[RPBE ΔSCF on r2SCAN+rVV10 geometries] bare Pt(111) surface, S atom (bonded to H and C, and to Pt of the surface) of intact adsorbed EtSH, surface concentration Γ = 0.94 nm⁻² (remark: its lab check passed, but had no case like this): binding energy of the S 2p3/2 photoemission line (zero at the Fermi level, calibrated using one measured line) = 163.49 eV
[HSE06 ΔSCF on r2SCAN+rVV10 geometries] α-cristobalite SiO2(101) with 4.9 single silanols per nm², S atom (in C8H21HfN2S; bonded to H and Hf; accepting an H bond from O) of the adsorbed product of the step O-Hf(NEt2)3* + H2S → O-Hf(NEt2)2(SH)* + HNEt2 (earlier: Hf(NEt2)4 binds at O-H and loses NEt2 as HNEt2), coverage 0.61 per nm² (remark: its lab check passed, but had no case like this; the product may have lower forms): S 2p3/2 core-level binding energy (CLBE, from the surface's pre-adsorption vacuum level, aligned to one measured peak) = 167.49 eV
[RPBE ΔSCF on r2SCAN+rVV10 geometries] bare θ-TaN(0001), ending in Ta, S atom (bonded to 3 Ta of the surface) of reacted EtSH (split into C2H5 (on Ta), S (on Ta) and H (on Ta)), surface concentration Γ = 1.12 nm⁻² (remark: its lab check passed, but had no case like this; the surface is metastable, as it has a lower form; other products may be lower): binding energy of the S 2p3/2 photoemission line (zero at the Fermi level, calibrated using one measured line) = 161.58 eV
[RPBE ΔSCF on r2SCAN+rVV10 geometries] Ir(111)-(2×2)-O (θ = 1/4, fcc sites), S atom (bonded to O and 2 Cl, and to Ir of the surface) of intact adsorbed SOCl2, surface concentration Γ = 0.98 nm⁻² (remark: at best metastable, as a reacted form is lower): binding energy of the S 2p3/2 photoemission line (zero at the Fermi level, calibrated using one measured line) = 165.60 eV